First-principles data

- strontium lanthanum gallate in I4mm, no. 107, +1% biaxial strain parallel to (110): PBEsol E_strain 2.090 meV per atom, mean in-plane stress (negative in compression) 2.708 GPa
- rutile tin dioxide, +1.6% uniaxial deformation along [001]: PBEsol E_strain 2.777 meV per atom, tension-positive uniaxial stress 4.645 GPa
- In₂TeSe, 2D form, +2% in-plane uniaxial strain perpendicular to the shortest lattice vector: PBEsol E_strain 2.059 meV per atom, 2D uniaxial stress σ (positive in tension) 0.886 N/m
- Nb₂SiN in P4/mmm, no. 123, strained +1.5% in shear between [110] and [001]: PET-OMAD-S (machine-learned potential) E_strain 0.520 meV per atom, shearing stress 0.792 GPa